Computed values

| Compound | Space group | Theory | Theoretical band gap [eV] |
|---|---|---|---|
| caesium lithium sulphate (CsLiSO4) | Pna21 | r²SCAN0 | 8.4 |
| Fe2MoO4 | P4122 | r²SCAN+U | 1.2 |
| K2RuSe2 | Immm | r2SCAN | 0.4 |
| Be2ZnN2 | I-4m2 | HSE06 | 2.9 |
| K2Sb2Si5O16 | P1 | r2SCAN | 3.4 |
| K2PtCl6-type ZrRb2I6 | - | HSE06 | 2.5 |
| distrontium germanide (Sr2Ge) | Fm-3m | HSE06 | 0.7 |
| TaBa2Li3N4 | C2/c | HSE06 | 3.4 |